First-principles data

- cubic Mg<sub>3</sub>ZnS<sub>4</sub> [P-43m, cubic]: r2SCAN meta-GGA cell volume per atom 21.9 A^3/atom
- tetragonal FeCo<sub>3</sub>Ni<sub>4</sub> [I4/mmm, tetragonal]: r2SCAN meta-GGA cell volume per atom 10.8 A^3/atom
- cubic Li<sub>2</sub>InBi [Fm-3m, cubic]: r2SCAN+rVV10 cell volume per atom 21.7 A^3/atom
- Ag4CuI5 [P4/n]: r2SCAN+rVV10 cell volume per atom 30.4 A^3/atom